Computed values

formula, space group, case, functional, remark, result
(100)-oriented MnFeSi₂ surface, "P2₁, #4", "outermost layer Mn, subsurface Si", r2SCAN meta-GGA, -, work function 4.28 eV
Rb2AgNbS4, Fddd, Nb vacancy, HSE06 hybrid DFT, further charges may be stable, ε(+/-) − Ev 1.88 eV; Ec − ε(+/-) 1.25 eV
(011)-oriented ordered W₀.₇₅Mo₀.₂₅ surface, "Immm, #71", "outermost layer Mo, subsurface W", r2SCAN meta-GGA, -, work function 3.81 eV
(100)-oriented copper aluminium diselenide surface, "P4₂/m, #84", "outermost layer a half-occupied layer of Cu, subsurface Se", r2SCAN+rVV10, -, outward displacement of the outermost Cu atoms relative to the slab centre -1.42 Å
(110)-oriented Ag₂Sn₃Se₄ surface, "C2/m, #12", "outermost layer a half-occupied layer of Sn, subsurface Se, from the bulk band edges", HSE06 hybrid DFT, -, conduction band minimum below the vacuum level 4.47 eV
(101)-oriented Eu₂In surface, "Pnma, #62", "outermost layer In, subsurface Eu and 2 Eu", r2SCAN meta-GGA, -, outward displacement of the outermost In atoms relative to the slab centre -0.21 Å
Cu₂CdGeTe₂Se₂, "Fmm2, #42", "missing Cd atom (VCd), in the growth that favours it most", r2SCAN+rVV10 with HSE06 band edges, -, E_form (EF at midgap) 0.74 eV
(0001)-oriented Cu₃Ta₇O₁₉ surface, "P6₃/m, #176", "outermost layer a half-occupied layer of O, subsurface O, from the bulk band edges", r2SCAN meta-GGA, -, conduction band minimum below the vacuum level 6.36 eV
HgCd3Te4, P-4m2, interstitial Cd, r2SCAN+rVV10 with HSE06 band edges, -, ε(2+/+) − Ev 1.09 eV; Ec − ε(2+/+) 0.03 eV; Ec − ε(+/0) 0.01 eV
Pb₂Bi₂Se₂S₃, "P-3m1, #164", -, r2SCAN+rVV10, -, Bi–Se nearest-neighbor distance 2.85 Å; Pb–S nearest-neighbor distance 2.95 Å
YCuS₂, "Pnma, #62", native Y interstitial (Yᵢ), r2SCAN with HSE06 band edges, -, luminescence band width at 300 K for capture of a hole by the defect with charge +2 0.31 eV
(001)-oriented Sr₂CuOsO₆ surface, "I4/m, #87", "outermost layer O, subsurface 2 Sr", r2SCAN meta-GGA, -, work function 2.76 eV